junction between In0.1875Al0.125Ga0.6875N and Al0.1875Ga0.8125N, (0001) orientation, at the in-plane lattice constant of ZnO by HSE06 + spin-orbit coupling (remark: this method failed a lab check: barrier for holes) → valence band step from Al0.1875Ga0.8125N to In0.1875Al0.125Ga0.6875N 0.131 eV
junction between La0.5Y0.5ScO3 and SrGeO3, (001) orientation, at the in-plane lattice constant of SrTiO3 by a dielectric-dependent hybrid + spin-orbit coupling → valence band step from SrGeO3 to La0.5Y0.5ScO3 0.040 eV, computed E_g(La0.5Y0.5ScO3) 6.366 eV, computed E_g(SrGeO3) 2.206 eV
SrZr0.5Sn0.5O3/Sr0.5Pb0.5Hf0.75Ti0.25O3 on KTaO3(001) by a dielectric-dependent hybrid + spin-orbit coupling → valence band step from Sr0.5Pb0.5Hf0.75Ti0.25O3 to SrZr0.5Sn0.5O3 -1.539 eV, computed E_g(SrZr0.5Sn0.5O3) 6.806 eV, computed E_g(Sr0.5Pb0.5Hf0.75Ti0.25O3) 3.700 eV
junction between AlAs0.9375Sb0.0625 and Ge, (110) orientation, at the in-plane lattice constant of GaAs by HSE06 + spin-orbit coupling → valence band step from Ge to AlAs0.9375Sb0.0625 -1.081 eV, computed E_g(AlAs0.9375Sb0.0625) 1.765 eV, computed E_g(Ge) 0.711 eV
junction between PbZr0.25Hf0.75O3 and YScO3, (001) orientation, at the in-plane lattice constant of Sr0.5Pb0.5Hf0.5Ti0.5O3 by a dielectric-dependent hybrid + spin-orbit coupling → valence band step from YScO3 to PbZr0.25Hf0.75O3 0.650 eV, computed E_g(PbZr0.25Hf0.75O3) 2.919 eV, computed E_g(YScO3) 6.457 eV
junction between β-Al0.25Ga1.75O3 and β-Ga2O3, (001) orientation, at the in-plane lattice constant of β-AlGaO3 by a dielectric-dependent hybrid + spin-orbit coupling (remark: this method failed a lab check: barrier for holes) → valence band step from β-Ga2O3 to β-Al0.25Ga1.75O3 0.002 eV
junction between NaNbO3 and K0.5Ag0.5TaO3, (001) orientation, at the in-plane lattice constant of SrTiO3 by a dielectric-dependent hybrid + spin-orbit coupling → valence band step from K0.5Ag0.5TaO3 to NaNbO3 -0.391 eV, computed E_g(NaNbO3) 3.481 eV, computed E_g(K0.5Ag0.5TaO3) 3.496 eV
junction between Ba0.5Pb0.5SnO3 and SrSnO3, (001) orientation, at the in-plane lattice constant of SrSnO3 by a dielectric-dependent hybrid + spin-orbit coupling → valence band step from SrSnO3 to Ba0.5Pb0.5SnO3 0.622 eV, computed E_g(Ba0.5Pb0.5SnO3) 3.112 eV, computed E_g(SrSnO3) 4.281 eV